First-principles data

[RPA, on RPBE's structures] GaTa2C MAX phase (0001) surface, sites: 1: RPA adsorption energy of H = -1.10 eV
[RPBE] cubic W7Mo intermetallic [Im-3m], (110) face: RPBE adsorption energy of O = -1.64 eV, RPBE adsorption energy of C = 0.95 eV, RPBE adsorption energy of C relative to that of O = 2.59 eV
[PBEsol] orthorhombic CaNiIn2 intermetallic [Cmcm]: net magnetization = 0.0 μ_B/atom
[r²SCAN+rVV10] orthorhombic rubidium palladium phosphide (Rb2PdP2) [Cmcm]: net magnetization = 0.0 μ_B/atom